Calculated properties

Ta2WMoSe8 in P3m1, -1.5% uniaxial strain along [11-20] | DFT-LDA | mean density of states in a window of roughly ±0.4 eV centred on E$_F$: 0.363 states/eV per atom
FeTe in Cmme | rev-vdW-DF2 | mean density of states in a window of roughly ±0.4 eV centred on E$_F$: 0.830 states/eV per atom | largest single-site spin moment (m$_{max}$): 1.784 Bohr magnetons; vs expt.: FeTe (P4/nmm): ordered moment 2 μB (for Fe)
HfWO$_4$ in No. 7, uniaxial [001] strain of +2% | DFT (PBEsol) | mean density of states in a window of roughly ±0.4 eV centred on E$_F$: 0.348 states/eV per atom
LiAlTaP3 in Ama2 | SCAN (remark: doubtful: the average over energy may be far from the value at the Fermi level itself, and can even change the other way) | mean density of states in a window of roughly ±0.4 eV centred on E$_F$: 0.261 states/eV per atom
Hf$_5$SnN$_6$ in No. 12, (010) biaxial strain, ε$_∥$ = +2.4%, ε$_⊥$ = 0 | DFT (PBEsol) | mean density of states in a window of roughly ±0.4 eV centred on E$_F$: 0.289 states/eV per atom | energy relative to the unstrained structure: 21.80 meV/atom | ⟨σ$_∥$⟩ (tension positive): 11.53 GPa
Mo$_7$CrN$_8$ in No. 156 | DFT (PBE) | mean density of states in a window of roughly ±0.4 eV centred on E$_F$: 0.438 states/eV per atom
lithium niobite in No. 156, 6 GPa | rev-vdW-DF2 | mean density of states in a window of roughly ±0.4 eV centred on E$_F$: 0.268 states/eV per atom
HfTa$_3$Si$_4$ in No. 51 | r2SCAN meta-GGA | mean density of states in a window of roughly ±0.4 eV centred on E$_F$: 0.362 states/eV per atom
NbMo$_2$HfS$_8$ in No. 187 | vdW-DF-cx | mean density of states in a window of roughly ±0.4 eV centred on E$_F$: 0.288 states/eV per atom
TiVO$_4$ in No. 113, uniaxial [110] strain of +1% | DFT (PBEsol) | mean density of states in a window of roughly ±0.4 eV centred on E$_F$: 0.391 states/eV per atom | spin polarization near the Fermi level: 80.63 % | largest single-site spin moment (m$_{max}$): 0.765 Bohr magnetons | energy relative to the unstrained structure: 1.212 meV/atom | axial stress under uniaxial loading (tensile positive): 3.668 GPa
GeC in Pm | r2SCAN meta-GGA | mean density of states in a window of roughly ±0.4 eV centred on E$_F$: 0.196 states/eV per atom
AuAg8In2Sb in Amm2, -0.8% biaxial strain in the (001) plane | DFT (PBE) | mean density of states in a window of roughly ±0.4 eV centred on E$_F$: 0.314 states/eV per atom | energy relative to the unstrained structure: 0.607 meV/atom | ⟨σ$_∥$⟩ (tension positive): -0.713 GPa
NbW$_2$MoSe$_8$ in No. 187, (0001) biaxial strain, ε$_∥$ = -4.5%, ε$_⊥$ = 0 | GFN1-xTB (tight binding) | mean density of states in a window of roughly ±0.4 eV centred on E$_F$: 0.314 states/eV per atom | energy relative to the unstrained structure: 43.20 meV/atom | ⟨σ$_∥$⟩ (tension positive): -8.812 GPa
ReMo$_3$Se$_8$ in No. 44 | LAK | mean density of states in a window of roughly ±0.4 eV centred on E$_F$: 0.226 states/eV per atom
L12 NiPt3 in Pm-3m | AM05 | mean density of states in a window of roughly ±0.4 eV centred on E$_F$: 1.510 states/eV per atom | largest single-site spin moment (m$_{max}$): 0.841 Bohr magnetons
TaMo$_3$S$_8$ in No. 187, (0001) biaxial strain, ε$_∥$ = +3%, ε$_⊥$ = 0 | r2SCAN meta-GGA | mean density of states in a window of roughly ±0.4 eV centred on E$_F$: 0.172 states/eV per atom
ordered W$_{0.6}$Mo$_{0.4}$Si$_2$ in No. 69, shear strain of +3.6% between the [100] and [001] directions | optB88-vdW | mean density of states in a window of roughly ±0.4 eV centred on E$_F$: 0.125 states/eV per atom
WMo3STe7 in Pm | r2SCAN meta-GGA | mean density of states in a window of roughly ±0.4 eV centred on E$_F$: 0.278 states/eV per atom
filled skutterudite LaFe$_4$P$_{12}$, under biaxial strain of +2.25% in the (001) plane | rev-vdW-DF2 (remark: doubtful) | mean density of states in a window of roughly ±0.4 eV centred on E$_F$: 0.300 states/eV per atom
K3NaCuCl6 in R-3m | DFT (PBEsol) | mean density of states in a window of roughly ±0.4 eV centred on E$_F$: 0.289 states/eV per atom | largest single-site spin moment (m$_{max}$): 0.506 Bohr magnetons
Mo3ReS5Se3 in Pm | DFT (PBE) | mean density of states in a window of roughly ±0.4 eV centred on E$_F$: 0.252 states/eV per atom
Ti$_2$NbCo$_9$ in No. 65, under uniaxial strain of +3.6% in the [100] direction, other dimensions fixed | r2SCAN meta-GGA | mean density of states in a window of roughly ±0.4 eV centred on E$_F$: 1.143 states/eV per atom | energy relative to the unstrained structure: 17.80 meV/atom | axial stress under uniaxial loading (tensile positive): 13.93 GPa
IrPt$_7$Ge$_2$Si$_6$ in No. 6, cell parameters taken from IrNi$_7$Ge$_2$Si$_6$ | DFT (PBE) | mean density of states in a window of roughly ±0.4 eV centred on E$_F$: 0.203 states/eV per atom
Mo$_3$HfS$_8$ in No. 187 | DFT (PBEsol) | mean density of states in a window of roughly ±0.4 eV centred on E$_F$: 0.109 states/eV per atom